Calculated properties

Crystal & Space group & System & Functional & Result & measured \\
\hline
CuBSSe & I212121 & - & DFT-r2SCAN & computed maximum gap around the Fermi energy 1.838 eV; computed energy gap between occupied and unoccupied states 1.838 eV & - \\
ordered Cd$_{0.4}$Zn$_{0.6}$Te & R3m & As incorporated on the Te sublattice (As$_{\mathrm{Te}}$) (site 4 of 5), 1 of 20 replaced & r²SCAN+D4 & computed maximum gap around the Fermi energy 1.315 eV; computed energy gap between occupied and unoccupied states 0.000 eV & Cd0.4Zn0.6Te (alloy, zinc blende, F-43m): optical gap = 1.7 eV (film, direct; thermally evaporated, annealed at 400 C in Ar, UV-VIS-NIR spectroscopy) \\
NaBa$_{3}$BiO$_{6}$ & R$\bar{3}$c & - & HISS & computed maximum gap around the Fermi energy 4.577 eV; computed energy gap between occupied and unoccupied states 4.577 eV & - \\
corundum-type In$_{2}$O$_{3}$ & R$\bar{3}$c & Bi incorporated on the In sublattice (Bi$_{\mathrm{In}}$), 1 of 16 replaced & r²SCAN+rVV10 & computed maximum gap around the Fermi energy 1.306 eV; computed energy gap between occupied and unoccupied states 1.306 eV & undoped In2O3 (corundum type, R-3c): band gap = 3.0 eV (approximate) \\
ordered Mg$_{0.125}$Zn$_{0.875}$S$_{0.125}$Se$_{0.875}$ & Cm & neutral Cu interstitial (Cu$_{\mathrm{i}}$), 32-site supercell & DFT (LDA) & computed maximum gap around the Fermi energy 1.035 eV; computed energy gap between occupied and unoccupied states 0.000 eV & - \\
ferroelectric LiTaO$_{3}$ & R3c & - & HSEsol & computed maximum gap around the Fermi energy 5.353 eV; computed energy gap between occupied and unoccupied states 5.353 eV & band gap = 4.6 eV \\
ZnTiN$_{2}$ & I$\bar{4}$2d & neutral F interstitial (F$_{\mathrm{i}}$), 40-site supercell & DD-RSH-CAM & computed maximum gap around the Fermi energy 2.314 eV; computed energy gap between occupied and unoccupied states 0.533 eV; largest on-site spin moment 0.452 μ_B & - \\
Cs$_{3}$GeF$_{7}$ & P4/mbm & neutral Cs self-interstitial (Cs$_{\mathrm{i}}$), 44-site supercell & DFT (LDA) & computed maximum gap around the Fermi energy 2.523 eV; computed energy gap between occupied and unoccupied states 0.743 eV & - \\
clinopyroxene NaInGe$_{2}$O$_{6}$ & - & neutral O vacancy defect (Vac$_{\mathrm{O}}$) (2-fold site), 40-site supercell & DFT-HSE06 & computed maximum gap around the Fermi energy 4.026 eV; computed energy gap between occupied and unoccupied states 4.026 eV & - \\
ordered Cd$_{0.2}$Hg$_{0.6}$Zn$_{0.2}$S & Cm & - & TPSSh & computed maximum gap around the Fermi energy 0.781 eV; computed energy gap between occupied and unoccupied states 0.781 eV & - \\
ScZnRhO$_{4}$ & Imma & Pb incorporated on the Rh sublattice (Pb$_{\mathrm{Rh}}$), 1 of 4 replaced & DFT-HSE06 & computed maximum gap around the Fermi energy 0.469 eV; computed energy gap between occupied and unoccupied states 0.433 eV; total spin moment m$_{s}$ of the cell 1 μ_B; largest on-site spin moment 0.193 μ_B & - \\
K$_{2}$BaMnV$_{2}$O$_{8}$ & P$\bar{3}$m1 & neutral K vacancy defect (Va$_{\mathrm{K}}$), 28-site supercell & B3LYP & computed maximum gap around the Fermi energy 2.446 eV; computed energy gap between occupied and unoccupied states 2.446 eV; total spin moment m$_{s}$ of the cell 9 μ_B; largest on-site spin moment 4.343 μ_B & - \\